Computed values

amorphous multicomponent oxide with In, Ga and Zn cations in a mole ratio of 3:1:2, H atom (of a hydroxyl; nearest O at 0.977 and 2.32 Å; its O has In at 2.29 Å (which has 6 O), In at 2.32 Å (5 O), In at 2.37 Å (4 O)) at interstitial H (charge -1; as a hydroxyl; nearest metals In at 2.7 Å, In at 2.8 Å, In at 2.8 Å, Ga at 2.9 Å and Zn at 3.3 Å)
functional: HSE06 on r2SCAN geometries
remark: such values missed their lab check, which had only other elements; a learned potential made the glass; it may ionize in a larger cell; metals trap two of the electrons, and in HSE06 such forms are almost never as stable as charge +1
C_Q(²H): 0.272 MHz
EFG asymmetry parameter η: 0.01